First-principles data

Y3Mg3NiPt2 in P-62m, hexagonal was studied in r²SCAN, where its Vzz(Y) equals 3.26 ×10²¹ V/m², its (Vxx − Vyy)/Vzz at the Y site equals 0.27, its Vzz(Mg) equals 0.50 ×10²¹ V/m², its (Vxx − Vyy)/Vzz at the Mg site equals 0.89, its unsigned quadrupole coupling constant (QCC) of Mg equals 2.43 MHz and its highest Mg NQR frequency equals 0.653 MHz.